We ran mBEEF on Al3PtTa2 (P63/mmc, hexagonal) (on the lattice of Ta2NiAl3) and found that its density of states within about 0.4 eV of the Fermi energy is 0.325 states/eV per atom.

We ran PBEsol on Ni6Rh3ScY2 (C2/m, monoclinic) and found that its density of states within about 0.4 eV of the Fermi energy is 1.111 states/eV per atom, its spin polarization near EF is -17.62 %, its Hill shear modulus is 63.81 GPa, its Young's modulus (Voigt–Reuss–Hill average) is 168.7 GPa, its maximum phonon frequency at Γ (simulation cell) is 267.6 cm-1 and its maximum local spin moment is 0.345 μB.